amorphous In-Zn mixed oxide with a molar In-to-Zn ratio of 5:1, In atom (bonded to 6 O at 2.11 to 2.40 Å), pristine structure from quench run 5 by r2SCAN meta-GGA (remark: such values missed their lab check, which had only other elements; a learned potential made the glass) -> nuclear quadrupole interaction constant C_Q(¹¹⁵In) 218 MHz, ηQ 0.60
fluorinated α-Al2O3(0001), with 15.3 F per nm², ligand transfer F* + B(CH3)3 → CH3* + BF(CH3)2, which hands CH3 to a top Al atom (originally bonded to 3 O and 3 F), 1.37 nm² cell by r2SCAN+rVV10 -> ZPE correction to Ea (from the adsorbed state) -0.03 eV, ZPE(TS) − ZPE(separated reactants) -0.03 eV, change in zero-point energy on adsorption, before reaction 0.01 eV
HfB2 [P6/mmm], Be migration by the vacancy mechanism, on Hf's site, paired with a vacancy of Hf by RPBE on r2SCAN geometries (remark: not checked against measurements; may not be converged with the cell's size) -> solute–vacancy binding energy (positive = attractive) 0.21 eV
polar orthorhombic hafnium(IV) oxide [Pca2_1, orthorhombic], Mg_Hf-Ta_Hf pair, charge 0, spin 1/2, about C1 symmetry, nucleus: O with 2 Hf at 1.99 to 2.08 Å and 1 Mg at 2.14 Å, 2.66 Å from the atom with the most spin by DD-PBE0 on HSE06 geometries (remark: this charge is never the stable one; the electron may be partly the host's own) -> ¹⁷O A_iso -6.34 MHz, axial component of the ¹⁷O hyperfine tensor, (A∥ − A_iso)/2 -7.20 MHz, ¹⁷O quadrupole coupling constant -1.10 MHz, site spin magnetisation (Voronoi-cell integration) 0.040 electrons
C2H2* dissociating into CHC* and H* on Ru/Si-terminated RuSi (CsCl type) (110) precovered with 9.3 SiCl per square nanometre, lateral cell area: 0.97 nm² by RPBE//rev-vdW-DF2 (remark: the surface itself rearranges; the layer rearranges into a lower form than its reference; the layer has a lower arrangement that the search missed; the top lies below the separated reactants or products) -> barrier height from the adsorbed reactant to the transition state 1.44 eV
reaction Ni(tmeda)Cl2* + Al* → Ni(tmeda)Cl* + AlCl* on Al/Ni-terminated NiAl(110) precovered with 12.2 Al per nm², 1.64 nm² cell, tmeda: tetramethylethylenediamine by optB88-vdW//rev-vdW-DF2 (remark: the same calculation in rev-vdW-DF2 missed its lab check on clean surfaces' barriers; an adsorbed state may be short-lived; it may split as it lands; the surface itself rearranges) -> activation energy relative to the separately adsorbed reactants 0.37 eV
reaction Cu(hfac)* + H* → Cu* + Hhfac* on Al/Cu-terminated θ-CuAl2(101), Hhfac: hexafluoroacetylacetone (enol), hfac: hexafluoroacetylacetonate by harmonic transition-state theory on optB88-vdW//rev-vdW-DF2 (remark: the same calculation in rev-vdW-DF2 missed its lab check on barriers; the saddle is only one stage's, and another may be higher; a lower path, on which other bonds change too, may exist; the barrier may be far too high, as the path may not begin at the reactant's lowest pose; DFT didn't follow the whole path) -> log10 of the forward rate constant in s⁻¹ at 200 °C, per site at unit coverages -8.9, log10 of the forward rate constant in s⁻¹ at 300 °C, per site at unit coverages -5.1, log10 of the forward rate constant in s⁻¹ at 400 °C, per site at unit coverages -2.4, log10(k_rev/s⁻¹) at 300 °C, per site at unit coverages 0.4
non-crystalline InGaZnO4, reaction In-O + HBr → In-Br + H-O of one molecule with one In-O bond, minimum over the sampled bonds of this type by PBE0-D3(BJ) on r2SCAN+rVV10 geometries (remark: the same calculation in r2SCAN+rVV10 missed its lab check on reaction energies; a learned potential made the glass; the search is unsure in glasses with a metal; includes a lasting rearrangement of the glass) -> ΔrE relative to the infinitely separated molecule and glass, negative if exoergic -0.50 eV
C-type yttrium sesquioxide, Zr_Y-H_i pair, defect charge 0, C1 point symmetry by r2SCAN meta-GGA -> ⟨d(H–Y)⟩ over 4 Y neighbors of the defect H 2.315 Å, total spin magnetic moment 0 μB
Al(C2H5)Br2* splitting into AlBr2* and C2H5* on the (110) facet of D0₂₃-ZrAl3, Al-terminated by optB88-vdW//rev-vdW-DF2 (remark: the same calculation in rev-vdW-DF2 missed its lab check; the saddle is mainly another motion than the bond's breaking) -> barrier height from the adsorbed reactant to the transition state 0.37 eV, transition-state level on the energy profile, with the gas-phase reactant as zero -1.72 eV
an extra Co atom in amorphous Na2Si2O5, charge +1, Fermi level at mid-gap, mean over cells' lowest sites by DD-PBE0 on r2SCAN geometries (remark: not checked against measurements; a learned potential made the glass) -> formation energy with μ_Co set to the energy of an isolated Co atom -2.70 eV
the aqueous cleavage of the Si-O bond of SiF3-OH by H3PO4, 3 further explicit waters, etchant at 1 mol/L, associative path by ωB97M-V/SMD//B3LYP-D4 (remark: this method missed its lab check) -> Gibbs energy change ΔG for forming the prereaction complex from the separated reactants at 25 °C 15.0 kJ mol⁻¹, free energy of intermediate 1 (adduct) at 25 °C with respect to the separated reactants 12.6 kJ mol⁻¹, G(TS2) − G(separated reactants) for H transfer at 25 °C 27.3 kJ mol⁻¹, relative free energy at 25 °C of the adduct formed as the second intermediate, with the sum of the isolated reactants set to zero 21.2 kJ mol⁻¹, ΔG(separated reactants → product complex) at 25 °C 41.7 kJ mol⁻¹
dissociation of adsorbed CH3CH2OH into adsorbed CH2CH2OH and H on the Ru(0001) surface precovered with 1.9 MeCp ligands per nm², lateral cell area: 1.59 nm² by rev-vdW-DF2 (remark: this method missed its lab check on clean surfaces' barriers) -> barrier height from the adsorbed reactant to the transition state 0.92 eV, reverse barrier height, Eb,rev, from products at infinite separation on the surface 1.05 eV
β-phase Ga2O3 (C2/m) doped on O sites to Se/(Se + O) = 1.11 at.% (6.3×10²⁰ Se atoms/cm³), periodic charge-neutral dopants, site bordering 3 Ga (1 fourfold-coordinated), lattice of the undoped crystal from r2SCAN, no spin-orbit coupling by LAK on r2SCAN geometries (remark: not checked against measurements) -> valence band edge shift due to doping (lowest split component) -0.040 eV, spectral weight w of the lowest-lying state split from the VB edge 72 %, energy shift upon doping of the second-lowest component of the split valence band maximum 0.136 eV, spectral weight carried by the second-lowest component of the split valence band maximum 8 %, doping shift of the third-lowest level of the split valence-band edge 0.682 eV, spectral weight of the third-lowest split valence-band-edge level 7 %
OH-terminated α-cristobalite SiO2(101) with 4.9 OH nm⁻² as single silanols, reaction B-O-H* + AlMe3 → B-O-AlMe2* + CH4 (next cycle's ligand exchange; following O-H* + BCl3 → O-BCl2* + HCl and then O-BCl2* + H2O → O-BCl(OH)* + HCl and then O-BCl(OH)* + H2O → O-B(OH)2* + HCl; the grafted B is bonded to one O of the surface), lateral cell size 1.63 nm² by r2SCAN+rVV10 (remark: not checked against measurements) -> E_ads before reaction (negative = bound) -1.14 eV
beta-Ga2O3 [C2/m], vacancy of Ga next to interstitial H, on the Ga site with 4 O neighbours at a mean 1.84 Å, net spin 2 μB at charge 0 and 1 μB at charge -1, in a metastable form at charge 0 by HSE06 + one-dimensional multiphonon theory (remark: one charge is never the lowest (negative U); the spin is unsure; the carrier changes its orbital on the way; from an extrapolated curve; other routes probably dominate; such values missed their lab check badly, and real capture can be far faster) -> electron capture cross section by direct multiphonon emission at 300 K for the defect in charge state 0 7.9e-23 cm², electron capture cross section by direct multiphonon emission at 150 K for the defect in charge state 0 8.9e-24 cm², electron capture cross section by direct multiphonon emission at 450 K for the defect in charge state 0 5.4e-22 cm², electron capture coefficient Cn at 300 K by direct multiphonon capture, initial charge state 0 1.8e-15 cm³/s, apparent activation energy for thermally activated electron capture, from σn(T) near 300 K, capture at charge 0 0.11 eV
W(110) surface carrying 7.1 adsorbed iodine atoms per nm², with no termination before adsorption, removal of one surface atom as WI4(g), A = 0.85 nm² per surface cell by RPBE//r2SCAN+rVV10 (remark: not checked against measurements; an upper bound) -> ΔE_removal at the most favorable site found, with any ligands drawn from the surface 6.12 eV
Al1 Mo3 [Pm-3n, cubic], K_Mo by r2SCAN meta-GGA -> K Bader charge 0.39 e, local magnetic moment on K 0 μB, relaxation volume ΔV_rel 10.1 Å³, d_min(K-Mo) 2.54 Å, d_min(K-Al) 2.83 Å
wurtzite GaN [P63mc], Li on Ga's site next to Sc on Ga's site, charge -1, spin 1/2, about C1 symmetry, nucleus: Sc with 4 N at 1.99 to 2.11 Å, part of the defect, 4.65 Å from the atom with the most spin by PBEsol on HSE06 geometries (remark: transition-metal guests' couplings missed their lab check) -> scandium-45 isotropic hyperfine constant 1.03 MHz, ⁴⁵Sc dipolar hyperfine coupling constant T (A∥ = a_iso + 2T) 1.63 MHz
TiSi2 [Fddd], interstitial S, another low site, S takes a site of Si and pushes that atom out, S next to 5 Ti and 6 Si, host Si displaced off the lattice sites, 0.04 Å from the nearest ideal Si site by r2SCAN meta-GGA -> d_min(S-Ti) 2.47 Å, d_min(S-Si) 2.63 Å
nickel interstitial in amorphous SrTiO3, in charge state +3, EF = (E_VBM + E_CBM)/2, averaged over the most favourable site per cell by DD-PBE0 on r2SCAN geometries (remark: not checked against measurements; a learned potential made the glass) -> formation energy with μ_Ni set to the energy of an isolated Ni atom -2.62 eV
aluminium nitride, Sc_Al-N_i pair, charge +1, Cs symmetry, local vibrational mode: the only one, mainly a stretch of N-N by r2SCAN meta-GGA -> harmonic ¹⁴N → ¹⁵N isotope shift for the defect N atom -28.7 1/cm, ¹⁴N → ¹⁵N isotope shift of the harmonic frequency for an N atom 1.26 Å from the defect N atom -24.2 1/cm
hydroxylated monoclinic ZrO2(-111), with 4.5 bridging OH per nm², C atom (bonded to 3 H and In, and to Zr of the surface) of intact adsorbed InMe3, coverage 0.75 per nm² by HSE06 ΔSCF on r2SCAN+rVV10 geometries (remark: its lab check passed, but had no case like this; a bond of the surface opens) -> binding energy Eb of the carbon 1s level with respect to the vacuum level of the surface without adsorbates (calibrated to one measured line) 288.15 eV
amorphous In-Ga mixed oxide with a molar In-to-Ga ratio of 1:2, O atom (neighbours Ga at 1.84 Å (which has 4 O), In at 2.02 Å (4 O), In at 2.25 Å (4 O); 3.62 Å from the defect) at an O vacancy holding one H (charge -1; as H on metal; the missing O was bonded to 1 In and 2 Ga; nearest metals Ga at 1.6 Å, In at 1.7 Å, Ga at 2.1 Å, Ga at 3.2 Å and Ga at 3.8 Å) by r2SCAN meta-GGA (remark: not checked against measurements; a learned potential made the glass; metals trap two of the electrons, and in HSE06 such forms are almost never as stable as charge +1; without the cell's charged background, about 0.2 eV higher per unit of positive charge; with the core hole its sign may differ) -> initial-state O 1s core-level shift (CLS) from the mean O binding energy in the defect-free film 0.09 eV, ΔEB(O 1s, initial state) with respect to the same site in the defect-free cell -0.59 eV